r2SCAN+rVV10 gives GaSnSe2 in I4/mcm, no. 140 a bulk modulus of 40 GPa. r2SCAN+U predicts that La4FeGa3O12 in P-1, no. 2 has a bulk modulus of 184 GPa. r2SCAN meta-GGA gives KAu4In6 in P-6m2, no. 187 a bulk modulus of 65 GPa. r2SCAN meta-GGA gives Ni3Ge4 in C2/m, no. 12 a bulk modulus of 140 GPa. r2SCAN meta-GGA gives ScMgAg2 in Fm-3m a bulk modulus of 81 GPa. r2SCAN meta-GGA predicts that HfCu4Zn in F-43m, no. 216 has a bulk modulus of 154 GPa. r2SCAN+U predicts that barbosalite (Fe3(PO4)2(OH)2) has a bulk modulus of 103 GPa. r2SCAN meta-GGA predicts that Ta2FePdSn2 in I-42d, no. 122 has a bulk modulus of 171 GPa. r2SCAN meta-GGA gives La2Rh3PtP4 in P-4m2, no. 115 a bulk modulus of 158 GPa. r2SCAN meta-GGA gives RBBF in R-3c, no. 167 a bulk modulus of 56 GPa. r2SCAN meta-GGA predicts that Mo9Se11 in P63/m has a bulk modulus of 36 GPa. r2SCAN meta-GGA predicts that Li2GeTeO6 in R3, no. 146 has a bulk modulus of 92 GPa. r2SCAN meta-GGA gives Pt3CuZn4 in I4/mmm, no. 139 a bulk modulus of 179 GPa. r2SCAN meta-GGA gives calcium metaborate dihydrate in C2/c, no. 15 a bulk modulus of 77 GPa. r2SCAN meta-GGA predicts that HfTi3N4 in Pm-3m has a bulk modulus of 288 GPa. r2SCAN meta-GGA predicts that WIrZn in P4/nmm, no. 129 has a bulk modulus of 215 GPa.